DFT results

PBEsol on rescaled r²SCAN geometries predicts that a free-standing 0.47 nm diameter [0001] nanowire of TaSi2 [P6222] (8 atoms per repeat, as Ta3Si5) (remark: this method missed its lab check on elements' work functions) has a work function of 4.48 eV.

PBEsol on rescaled r²SCAN geometries gives an unsupported Ø 0.61 nm nanowire with [10-10] axial orientation, made of trigonal Ni2Al3 [P-3m1] (15-atom Al9Ni6 repeat unit) (remark: this method missed its lab check on elements' work functions) a work function of 4.26 eV.

r²SCAN+rVV10 predicts that initially bare ZrN(100), after adsorbing 1.2 I per nm² (0.84 nm² cell) has a work function Φ of 3.80 eV and a ΔΦ relative to the unmodified surface of 1.52 eV.

RPBE on rescaled r²SCAN geometries gives a freestanding 2.83 nm (001) film of tetragonal Os2Al3 [I4/mmm] (20 atomic layers, Al termination top and bottom, bulk-truncated d12(Al–Os) = 1.26 Å) (remark: this method missed its lab check on elements' work functions) a work function of 3.16 eV.

RPBE on rescaled r²SCAN geometries gives a free-standing 1.28 nm thick (100) film of NiSi [Pnma] (20 atomic layers, both faces Si-terminated and cut 0.87 Å above the next Ni layer, with 5.4 F atoms/nm² adsorbed in an ordered layer on the top face) (remark: this method missed its lab check on elements' work functions) an electron work function W, mean of the top and bottom sides of 5.25 eV.

r²SCAN+rVV10 gives Nb(110) + 19.6 N/nm² (adsorbed on the bare surface) (periodic surface cell, 0.92 nm² in area) (remark: this method missed its lab check on level shifts) a work function Φ of 4.72 eV and a ΔΦ relative to the unmodified surface of 0.03 eV.

PBEsol on rescaled r²SCAN geometries gives an unsupported Ø 0.43 nm nanowire with [0001] axial orientation, made of hexagonal WC [P-6m2] (4-atom W2C2 repeat unit) (remark: this method missed its lab check on elements' work functions; partly reconstructed from the ideal cut) a work function of 4.93 eV.

r²SCAN+rVV10 gives Ta(110) + 4.3 Cl/nm² (adsorbed on the bare surface) (periodic surface cell, 0.92 nm² in area) (remark: this method missed its lab check on level shifts) a work function Φ of 4.32 eV and a ΔΦ relative to the unmodified surface of -0.62 eV.